## VLaSrO4 [Cc, no. 9]
DFT-r2SCAN results
bulk elastic modulus: 140 GPa

## Sc3CHS2 [R3m, no. 160]
r2SCAN+rVV10 results
bulk elastic modulus: 127 GPa

## UMn2CdO6 [Ibca, no. 73]
r2SCAN+U results
bulk elastic modulus: 117 GPa

## ZrTiCr2As2 [Pmc21]
DFT-r2SCAN results
bulk elastic modulus: 128 GPa